SG4 run on Zr4ZnO2 (P21/m, monoclinic), neutral zirconium monovacancy (16-fold site), 28-atom cell finished: DOS near EF (about ±0.4 eV) = 0.483 states/eV per atom
DFT-r2SCAN run on Ga3Al4N3As4 (Imm2, orthorhombic), silicon substituting for arsenic (site 2 of 4), 12.5% Si finished: DOS near EF (about ±0.4 eV) = 0.112 states/eV per atom